First-principles data

Within PBE, MgSnTa<sub>2</sub>O<sub>8</sub> (space group #38) (-1% (010) biaxial strain) is found to have a lattice constant a of 6.297 Å, a lattice constant b of 5.723 Å, a lattice constant c of 9.289 Å, a density of 6.279 g/cm³, a mean distance to the nearest neighbour of 1.929 Å and a shortest distance from Ta to its first shell of neighbours of 1.838 Å. Within r²SCAN, InGa<sub>4</sub>AlAs<sub>6</sub> (space group #156) is found to have a lattice constant a of 4.047 Å, a lattice constant c of 20.07 Å, a density of 5.076 g/cm³ and a mean distance to the nearest neighbour of 2.473 Å.